DFT results

We ran rev-vdW-DF2 on NH3 on clean Ni(111) (molecular adsorption, coverage 1.20 nm⁻²) and found that its closest bonding distance of adsorbate N to surface Ni is 2.01 Å.